Computed values

[PET-OMat-S+D3(BJ) (machine-learned potential)] LiSrTiH₆ [F-43m], neutral missing Ti atom (v_Ti), vs. pure elements, 36 atoms/cell: energy of formation = 4.67 eV